LDA run on YSc3O8 (Cm) (remark: doubtful: it includes the strain energy of another functional's geometry) finished: ΔHf = -3.33 eV per atom
rVV10 run on strontium zirconium oxide Sr2Zr3O8 (C2/m) finished: me* = 1.35 m_0